DFT results

Formula	Space group	Functional	Lowest optical phonon at the zone centre (negative if imaginary) [cm⁻¹]
MoNbAs3	C2/m	PET-OMAD-S (machine-learned potential)	51.02